Formula, Space group, Method, Lattice thermal conductivity along a at 300 K by the Boltzmann equation in r2SCAN [W/(m K)], Lattice thermal conductivity along b at 300 K by the Boltzmann equation in r2SCAN [W/(m K)], Lattice thermal conductivity along c at 300 K by the Boltzmann equation in r2SCAN [W/(m K)], Free path beyond which half of the heat is carried at 300 K by the Boltzmann equation in r2SCAN [nm], Mean lattice thermal conductivity with one isotope of each element at 300 K by the Boltzmann equation in r2SCAN [W/(m K)], Share of the heat-carrying phonons' scattering that is by four-phonon collisions at 300 K by the Boltzmann equation in r2SCAN [%]
Ca2In2S5, "P-3m1, trigonal", r²SCAN+rVV10, 10.59, 10.59, 1.89, 39.4, 7.75, 12.0